Calculated properties

formula; symmetry; case; theory; remark; result
Nb4CN3; Cmmm, orthorhombic; +3.38% shear strain between [001] and [010]; r²SCAN; -; "mean distance to the nearest neighbour 2.180 Å; shortest distance from Nb to its first shell of neighbours 2.139 Å; longest distance from Nb to its first shell of neighbours 2.296 Å"
titanium vanadium tungsten nitride (TiVW2N2); C2, monoclinic; -; r²SCAN; -; volume 12 Å³ per atom
Ti3GeO8; P3m1; +2% biaxial strain in the (11-20) plane, other dimensions held; GFN1-xTB (tight binding); doubtful; mean electron effective mass 2.36 electron masses
Lu-Hf-Zr compound LuHf2Zr; Pmm2, orthorhombic; -; PBEsol; -; "transverse speed of sound in a polycrystal 2.212 km/s; elastic Debye temperature 257.5 K"
LiAgMnO2; C2/c; -; PBE+U; -; "lattice constant a 7.385 Å; lattice constant b 9.291 Å; lattice constant c 5.105 Å; β of the conventional cell 133.0 °"
Mn-Pd-Ag compound Mn2Pd3Ag3; I4mm, tetragonal; -1.5% uniaxial strain along [001]; PBE; -; volume 16 Å³ per atom
Ba-Pd-Cd-Cu compound BaPdCdCu; F-43m, cubic; -; PBEsol; -; "density 7.829 g/cm³; mean distance to the nearest neighbour 3.069 Å; lattice constant a 7.088 Å; mean distance from the Ba site to its 8 nearest neighbours 3.069 Å"
cesium telluride (Cs2Te3); Cmc2_1, orthorhombic; -; PBE+D3(BJ); -; mean electron effective mass 0.45 electron masses
Ga4Al3As6Bi; I-4m2; -; PBEsol; -; formation energy -0.3 eV per atom
lithium manganese indium telluride (LiMn2InTe4); I-42m, tetragonal; -; HSE06; -; net magnetic moment 0.0 μB per atom
AlGaInScO6; R3, rhombohedral; -3% biaxial strain in the (0001) plane; PBEsol; doubtful; energy relative to the unstrained cell 25.72 meV/atom
palladium selenide (PdSe2); P6_3/mmc, hexagonal; -; PBEsol; doubtful: it includes the strain energy of another functional's geometry; formation energy -0.1 eV per atom